Calculated properties

At the PBEsol level, Ti3InC [#65] shows a density of states within about 0.2 eV of the Fermi level of 0.571 states/eV per atom.

At the r²SCAN+D3(BJ)-ATM level, La2AsSe [#166] shows a density of states within about 0.2 eV of the Fermi level of 0.391 states/eV per atom and a mean Fermi velocity of 6.414 10⁵ m/s.

At the r2SCAN level, Y4NS3 [#65] shows a density of states within about 0.2 eV of the Fermi level of 0.320 states/eV per atom.

According to r²SCAN+D3(BJ), PtPdSe4 [C2/m] (+1.5% biaxial strain in the (100) plane, other dimensions held) has a density of states within about 0.2 eV of the Fermi level of 0.307 states/eV per atom, an energy relative to the unstrained cell of 6.259 meV/atom and a mean in-plane stress, positive in tension of 3.218 GPa.

At the BEEF-vdW level, B27-TiB shows a density of states within about 0.2 eV of the Fermi level of 0.513 states/eV per atom.

At the PBEsol level, Sr3InO [#221] ((001) biaxial strain, ε = -1%) shows a density of states within about 0.2 eV of the Fermi level of 0.965 states/eV per atom, a Drude plasma energy (mean over directions) of 2.810 eV, a Drude plasma energy (in the basal plane) of 2.876 eV, a Drude plasma energy (along c) of 2.674 eV, a resistivity times mean free path, ρλ (mean over directions) of 22.28 10⁻¹⁶ Ω m² and a resistivity times mean free path, ρλ (in the basal plane) of 21.08 10⁻¹⁶ Ω m².

At the OFR2 level, hexagonal WC [#187] ((11-20) biaxial strain, ε = +1.5%) shows a density of states within about 0.2 eV of the Fermi level of 0.139 states/eV per atom, an energy relative to the unstrained cell of 12.17 meV/atom and a mean in-plane stress, positive in tension of 12.83 GPa.

At the revTPSS level, ZrTiMo2Si2 [#99] shows a density of states within about 0.2 eV of the Fermi level of 0.649 states/eV per atom.

According to PBEsol+SOC, LaYIr4 [#216] (remark: doubtful: the average over energy may be far from the value at the Fermi level itself, and can even change the other way) has a density of states within about 0.2 eV of the Fermi level of 0.697 states/eV per atom.

According to LDA, VGe2 [I4/mmm] has a density of states within about 0.2 eV of the Fermi level of 0.417 states/eV per atom and a mean Fermi velocity of 4.896 10⁵ m/s.

According to r²SCAN+D3(BJ), NbCdI4 [#12] (using the VCdI4 cell parameters) has a density of states within about 0.2 eV of the Fermi level of 1.037 states/eV per atom.

According to r²SCAN+SOC, MgAg2SbS4 [#121] (using the MgCu2SbS4 cell parameters) has a density of states within about 0.2 eV of the Fermi level of 0.332 states/eV per atom.

According to HSE06, HfVCS [P-6m2] (on the lattice of HfNbCS) has a density of states within about 0.2 eV of the Fermi level of 0.344 states/eV per atom.

At the PBEsol level, MgNi3S4 [#215] (sheared by +1.5% between the [001] and [110] axes) shows a density of states within about 0.2 eV of the Fermi level of 0.812 states/eV per atom, an energy relative to the unstrained cell of 0.251 meV/atom and a shear stress of 0.325 GPa.

At the LDA level, In5As2Sb3 [#166] shows a density of states within about 0.2 eV of the Fermi level of 0.552 states/eV per atom.

According to MS-PBEl, VZn3Cu2 [P4/mmm] has a density of states within about 0.2 eV of the Fermi level of 0.430 states/eV per atom.

According to HSE06, LaPtSb [#186] has a density of states within about 0.2 eV of the Fermi level of 0.182 states/eV per atom.

At the optPBE-vdW level, InHgBi2As2 [#6] (using the CdHgBi2As2 cell parameters) shows a density of states within about 0.2 eV of the Fermi level of 0.469 states/eV per atom.

At the WC level, SrZn2Ag3 [#191] shows a density of states within about 0.2 eV of the Fermi level of 0.296 states/eV per atom.

According to r²SCAN+rVV10, AgNi2Co3 [P4/mmm] has a density of states within about 0.2 eV of the Fermi level of 0.650 states/eV per atom, a spin polarisation near the Fermi level of -61.55 % and a largest spin moment on one atom of 1.990 μB.

According to r2SCAN, ZrAs [#160] has a density of states within about 0.2 eV of the Fermi level of 0.255 states/eV per atom, a mean Fermi velocity of 3.169 10⁵ m/s, a Drude plasma energy (mean over directions) of 1.710 eV, a Drude plasma energy (in the basal plane) of 1.853 eV, a Drude plasma energy (along c) of 1.380 eV and a resistivity times mean free path, ρλ (mean over directions) of 55.11 10⁻¹⁶ Ω m².

According to mBEEF, YV2Al4 [#139] (using the YNb2Al4 cell parameters) has a density of states within about 0.2 eV of the Fermi level of 0.582 states/eV per atom.

According to HSE06, YRh2NiB [#123] (under uniaxial strain of -1% in the [100] direction) has a density of states within about 0.2 eV of the Fermi level of 0.053 states/eV per atom, an energy relative to the unstrained cell of 1.238 meV/atom and a uniaxial stress, positive in tension of -2.956 GPa.

At the PBEsol level, ScAuCu [#63] (using the ScNiCu cell parameters) shows a density of states within about 0.2 eV of the Fermi level of 0.475 states/eV per atom, a Drude plasma energy (mean over directions) of 5.147 eV and a resistivity times mean free path, ρλ (mean over directions) of 11.49 10⁻¹⁶ Ω m².